First-principles data

BaHfWO6 (P-1) by r2SCAN → net moment 0.00 μB per atom
Hf2Ta5W6 (R-3m) by r2SCAN → shear modulus 85 GPa, Young's modulus 227 GPa
(001) GeO4Tc surface (Pmn2_1) by r2SCAN (remark: perhaps lowered by a distortion) → surface energy 1.57 J/m²
CuInMn2 (F-43m) by r2SCAN → shear modulus 30 GPa, Young's modulus 81 GPa
IrAg (R-3m) by r2SCAN → net moment 0.00 μB per atom
CaSn(CO3)2 (Pc) by r2SCAN → energy of formation -1.90 eV per atom
(001) BLiSi2 surface (P4_2/nmc) by r2SCAN → surface energy 1.56 J/m²
S4Sc2Zn (Imma) by r2SCAN → density 3.25 g/cm³, energy above competing phases 29 meV/atom, cohesive energy 4.86 eV/atom
Ag3Sb2Sc (P4/nmm) by r2SCAN+rVV10 → energy of formation -0.33 eV per atom
Co2N3ScSr2 (P2/m) by r2SCAN → energy of formation -0.90 eV per atom
O6OsScTi (P1) by r2SCAN+U → largest atomic moment 1.26 μB, magnetisation 0.00 T, lead of parallel spins over the best other order -45 meV per magnetic atom
Cu5Pd7Rb8S16 (P-1) by r2SCAN+rVV10 (remark: the magnetic order is undecided) → largest atomic moment 0.37 μB, magnetisation 0.01 T, lead of parallel spins over the best other order -18.1 meV per magnetic atom